First-principles data

Within PBEsol+DMFT, the Cr_V defect in HfVF6 (Fm-3m) (1 in 4) is found to have a largest screened d-shell local moment in the paramagnetic phase of 3.924 μ_B and a maximum equal-time d-shell moment of 3.943 μ_B. MgCu3Zn2 (P6_3/mmc) was studied in PET-OMat-S (machine-learned potential), where its enthalpy of formation equals -0.10 eV per atom.